According to r²SCAN with spin-orbit coupling, TlAgHgI4 [I-4, #82] has a r2SCAN k-linear spin-splitting coefficient at the VBM of 0.32 eV Å and a valley splitting Δv of the valence band edge at the r²SCAN level of 0.000 meV.